First-principles data

PbFI, nanosheet, uniaxial strain of +2% in the sheet plane, transverse to the shortest primitive vector, no Poisson relaxation; LDA; lowest optical phonon frequency at Γ (imaginary shown as negative): 42.48 cm-1
PdInCl$_{6}$ (space group P$\bar{1}$); PET-OMAD-S (machine-learned potential); lowest optical phonon frequency at Γ (imaginary shown as negative): 63.54 cm-1
NaCuSe (space group P6$_{3}$/mmc); WC; lowest optical phonon frequency at Γ (imaginary shown as negative): 48.64 cm-1
Zr$_{4}$Mo$_{3}$ (space group I4/mmm); PET-OMat-S (machine-learned potential); lowest optical phonon frequency at Γ (imaginary shown as negative): 17.35 cm-1